Simulation summary

rev-vdW-DF2 gives Al(CH3CH(CH2)CH3)2(CH3CH(CH3)O) adsorbed on Al-terminated Al3Ti(110) (remark: some starts fell apart, so it may be short-lived) a zero-point energy change on adsorption of -0.02 eV, a net Bader charge on the adsorbate of -0.65 e, a work function change on adsorption (one adsorbate per 1.87 nm²) of -0.28 eV and a highest harmonic wavenumber of the adsorbate of 3018 cm-1. rev-vdW-DF2 gives adsorbed Al(C₂H₅)₂Cl on Al/Rh-terminated RhAl(110) a zero-point energy change on adsorption of 0.01 eV, a net Bader charge on the adsorbate of 0.15 e, a work function change on adsorption (one adsorbate per 1.01 nm²) of -0.30 eV and a highest harmonic wavenumber of the adsorbate of 2985 cm-1. rev-vdW-DF2 gives SiH₂I₂ adsorbate on Mo₃Si(110), Si-terminated (remark: some starts fell apart, so it may be short-lived) a zero-point energy change on adsorption of -0.02 eV, a net Bader charge on the adsorbate of -0.47 e, a work function change on adsorption (one adsorbate per 1.35 nm²) of 0.17 eV and a highest harmonic wavenumber of the adsorbate of 1481 cm-1. rev-vdW-DF2 predicts that Al(C2H5)2F adsorbed on Al/Co-terminated CoAl(110) (remark: some starts fell apart, so it may be short-lived) has a zero-point energy change on adsorption of 0.01 eV, a net Bader charge on the adsorbate of -0.07 e, a work function change on adsorption (one adsorbate per 0.91 nm²) of -0.36 eV and a highest harmonic wavenumber of the adsorbate of 2981 cm-1. rev-vdW-DF2 predicts that SiCl₃OC(CH₃)(CHC(CH₃)(O))/CoSi₂(110) (Co/Si termination) (remark: a lower, chelated state may have been missed) has a zero-point energy change on adsorption of -0.01 eV, a net Bader charge on the adsorbate of -1.50 e, a work function change on adsorption (one adsorbate per 1.62 nm²) of -0.52 eV and a highest harmonic wavenumber of the adsorbate of 3043 cm-1. rev-vdW-DF2 predicts that Ni(CH2CHCH2)Cp adsorbed on Ni/Si-terminated NiSi(010) (axes b < a < c) has a zero-point energy change on adsorption of 0 eV, a net Bader charge on the adsorbate of -0.67 e, a work function change on adsorption (one adsorbate per 1.16 nm²) of -0.93 eV and a highest harmonic wavenumber of the adsorbate of 3149 cm-1. rev-vdW-DF2 predicts that PtI₂* on Si-terminated PtSi(011) (setting with b < a < c) has a zero-point energy change on adsorption of 0.02 eV, a net Bader charge on the adsorbate of -1.02 e, a work function change on adsorption (one adsorbate per 1.58 nm²) of -0.16 eV and a highest harmonic wavenumber of the adsorbate of 141 cm-1. rev-vdW-DF2 predicts that CH₃CH(CH₃)CHC(CH₃)CH₃* on Ru(101̄5) has a zero-point energy change on adsorption of -0.06 eV, a net Bader charge on the adsorbate of -0.18 e, a work function change on adsorption (one adsorbate per 1.35 nm²) of -0.82 eV and a highest harmonic wavenumber of the adsorbate of 3027 cm-1.